First-principles data

OH-terminated α-cristobalite SiO2(101) with 4.9 single Si-OH groups per nm², band of the antisymmetric deformation of CH3 bonded to Al (8 modes per cell) at the reacting site after the step O-SiMe3* + Al2Me6 → O-Al2Me5* + SiMe4 (earlier: SiMe3(NMe2) binds at O-H and loses NMe2 as HNMe2), 1.6 nm² cell by r2SCAN+rVV10 (remark: such values missed their lab check in r2SCAN+rVV10; the product may have lower forms) → harmonic wavenumber (intensity-weighted mean) 1455 cm-1, harmonic wavenumber with D in place of H 1052 cm-1